Simulation summary

At the rev-vdW-DF2 level, interstitial phosphorus in the subsurface region of stepped Ir(211) (1.4 P atoms/nm², lowest-energy site within 2.15 Å below the surface) (remark: a host atom moved far off its site; metastable, as a structure with a displaced host atom lies lower) shows a largest displacement of a host atom of 1.38 Å and a strain energy of the host lattice of 3.84 eV.
At the rev-vdW-DF2 level, the TS for inward diffusion of N at Sc-terminated ScSi(010) (axes c < a < b, 1.7 N atoms/nm², between its most stable site up to 2.15 Å deep and that 2.15 to 4.3 Å deep) shows a largest displacement of a host atom of 0.34 Å and a strain energy of the host lattice of 0.47 eV.
According to rev-vdW-DF2, the transition state for diffusion of N into the ferromagnetic Co(0001) surface (4.2 N/nm² (2/cell), weakest-bound adatom, surface ↔ subsurface (≤ 2.15 Å deep), most stable site of each, rest on the surface) has a largest displacement of a host atom (in the cell, from all its N atoms together) of 0.31 Å and a strain energy of the host lattice (in the cell, from all its N atoms together) of 1.13 eV.
At the rev-vdW-DF2 level, atomic oxygen occupying a subsurface interstice of silicon/titanium-terminated Ti5Si3(0001) (4.2 O/nm² adlayer (2 per cell), weakest-bound atom placed in its most stable position 2.15 to 4.3 Å beneath the surface, all others adsorbed) (remark: run without spin, though it may be magnetic) shows a largest displacement of a host atom (in the cell, from all its O atoms together) of 0.20 Å and a strain energy of the host lattice (in the cell, from all its O atoms together) of 0.48 eV.
According to rev-vdW-DF2, the saddle point for O migration into the Al/Ru-terminated (110) surface of RuAl (10.5 O/nm² (8/cell), weakest-bound adatom, surface ↔ subsurface (≤ 2.15 Å deep), most stable site of each, rest on the surface) (remark: the saddle leads to a state with another adatom moved) has a largest displacement of a host atom (in the cell, from all its O atoms together) of 1.40 Å and a strain energy of the host lattice (in the cell, from all its O atoms together) of 2.87 eV.